Simulation summary

Within TASK, Ti on Si's site near the interface of pseudomorphic Si0.75Ge0.25 on Si(001) (2.0 Å into the Si from interface 1, Si coordination 4) (remark: one site in one model; shallow levels aren't counted) is found to have a stable defect charge at E_F − E_V = 0, with E_V that of Si0.75Ge0.25 of 0.00 e and a stable charge q at the Si0.75Ge0.25 conduction-band edge Fermi level position of -1 e.

Within HISS, interstitial H near the SiO2/Si0.75Ge0.25(110) interface, with the Si0.75Ge0.25 strained to Si (z = 4.3 Å into a-SiO2 (z = 0 at interface 1), nearest bonded atoms 1 Si at q = +1 and 1 Si at q = -1) (remark: one site in one model; shallow levels aren't counted; its rebonding leaves an atom further out short of a bond) is found to have a stable defect charge at E_F − E_V = 0, with E_V that of Si0.75Ge0.25 of 1 e and a stable charge q at the Si0.75Ge0.25 conduction-band edge Fermi level position of -1 e.